First-principles data

Formula  Case  Functional  Remark  Initial-state Zn 1s binding energy relative to the average for zinc in the defect-free film [eV]  Initial-state Zn 1s core-level binding energy shift relative to the same atom in the defect-free structure [eV]
amorphous InGaZnO4 of low density (5.24 g/cm³)  Zn atom (bonded to 4 O; 3.69 Å from the defect) at an O vacancy (charge 0; the missing O was bonded to 1 Ga and 2 Zn; nearest metals Ga at 1.4 Å, Zn at 1.6 Å, Zn at 2.4 Å, Zn at 3.2 Å and In at 3.5 Å)  r²SCAN  not checked against measurements; a learned potential made the glass; with the core hole its sign may differ  0.35  -0.17